r2SCAN+U+rVV10 gives trigonal Cl$_6$InKNi (P312) a calculated least direct gap of 3.89 eV.
r2SCAN+rVV10 gives monoclinic Br$_4$CuPbRb (P2$_1$/m) a mean Bader charge (Rb) of 0.86 e, a mean Bader charge (Pb) of 1.22 e, a mean Bader charge (Cu) of 0.50 e and a mean Bader charge (Br) of -0.64 e.
r2SCAN+U predicts that monoclinic MnO$_7$P$_2$V (C2) has a field gradient Vzz (Mn) of 5.75 ×10²¹ V/m², a field gradient's asymmetry (Mn) of 0.29, a quadrupole coupling size (Mn) of 45.9 MHz, a highest NQR line (Mn) of 13.5 MHz, a field gradient Vzz (V) of 1.29 ×10²¹ V/m² and a field gradient's asymmetry (V) of 0.45.
r2SCAN+U gives monoclinic FeO$_4$P a mean Bader basin volume (Fe) of 8.9 Å³, a mean Bader basin volume (P) of 2.8 Å³ and a mean Bader basin volume (O) of 16.3 Å³.
r2SCAN+rVV10 gives monoclinic GaN$_5$O$_{14}$ (C2) a mean Bader charge (Ga) of 2.02 e, a mean Bader charge (N) of 0.94 e and a mean Bader charge (O) of -0.48 e.
r2SCAN+U predicts that triclinic CoCsO$_8$Se$_2$ (P$\bar{1}$) has a mean Bader basin volume (Cs) of 36.8 Å³, a mean Bader basin volume (Co) of 7.5 Å³, a mean Bader basin volume (Se) of 8.4 Å³ and a mean Bader basin volume (O) of 16.0 Å³.
r2SCAN shifted to the HSE06 gap predicts that KAg5F6 (C2/m) has a refractive index at long wavelengths of 1.81, an electronic permittivity of 3.29, a refractive index at 589 nm of 1.88, a birefringence at long wavelengths of 0.024, a birefringence at 589 nm of 0.026 and an onset of direct absorption at 1 per μm of 2.76 eV.
r2SCAN gives hexagonal LaPt$_2$Sn (P6$_3$/mmc) a width of hyperbolic range of 0.00 eV and a mean interband ε2 from 800 to 2500 nm of 22.